Ti2TaW2N5 (P3m1, #156), neutral antisite tungsten on the titanium sublattice (site 1 of 2), 40-atom supercell, referenced to the pure elements by HSE (remark: doubtful: it includes the strain energy of another functional's geometry) -> E_f 2.07 eV
Cd2Hg2Zn4SeS7 (Pm, #6) by PET-OMAD-S (machine-learned potential) -> polycrystalline shear modulus in the Voigt-Reuss-Hill approximation 22.40 GPa, Young's modulus (Voigt–Reuss–Hill average) 60.22 GPa, largest normal-mode wavenumber at the simulation cell's Brillouin-zone center 328.1 cm^-1, energy of mixing ΔE_mix (reference states: CdHgZn2S4 and CdHgZn2Se4, both in space group R3m) 0.246 meV per atom, Poisson's ratio from the Hill-averaged bulk and shear moduli 0.344, speed of sound (longitudinal, polycrystalline) 4.132 km s⁻¹
PtAu3 (P-6m2, #187) by HSE -> N(E) within ~0.2 eV of EF 0.306 states/eV per atom, ⟨vF⟩ 11.36 10⁵ m/s
GeSi5 (C222, #21), neutral silicon vacancy (site 2 of 7), Si-rich environment, 48 atoms per supercell by MS-PBEl (remark: doubtful: it includes the strain energy of another functional's geometry) -> E_f 3.93 eV
MgLaNO (Pca21, #29), (100)-oriented surface, 14.2 Å thick film by HSE -> γ_surf 0.82 J/m^2
Zr3Pd2NiAl3 (P-62m) by HSE -> N(E) within ~0.4 eV of EF 0.319 states/eV per atom
Ca2ScPt7P3 (I-4m2, #119), neutral platinum vacancy (site 2 of 4), 26-atom supercell by DFT-LDA -> N(E) within ~0.4 eV of EF 0.353 states/eV per atom
Ca3LaPt8 (Cm, #8), strontium on the calcium site (next to 4 Ca and 12 Pt), sublattice concentration 1/9 by HSE (remark: doubtful: it includes the strain energy of another functional's geometry) -> energy of substitution 0.28 eV
MgLu2TiO6 (R-3, #148), (11-20)-oriented surface, 8.1 Å thick film by r²SCAN -> γ_surf 1.23 J/m^2
SrLaCo (Cmcm, #63), (001)-oriented surface, 7.9 Å thick film by GGA-PBEsol -> calculated bandgap 0.00 eV
MgO (magnesium oxide) by MS-PBEl -> calculated largest energy gap near the Fermi level 5.113 eV, calculated HOMO-LUMO energy gap ΔEHL 5.113 eV [observed: band gap = 7.8 eV (rock-salt, approximate)]
Hf2ZrAl (P4/mmm, #123) by r²SCAN -> lattice parameter a 4.340 Å, c-axis length 4.340 Å